G₀W₀@r²SCAN (with r²SCAN's spin-orbit coupling added) run on cubic hafnium(IV) nitride (#220) finished: smallest vertical gap minus band gap by single-shot GW including spin-orbit effects = 0.00 eV
r²SCAN+rVV10 run on rhombohedral trifluoramine oxide (#160) finished: cell volume per atom = 13.8 A^3/atom